1. Sn₃GeSe₈ (P3̄m1, #164), free-standing 2D crystal, 1-layer slab: PBE+D3(BJ) formation energy -0.21 eV/atom
2. Zr₃Ga₂ (P4/mbm, #127): DFT (LDA) (remark: doubtful: it includes the strain energy of another functional's geometry) formation energy -0.59 eV/atom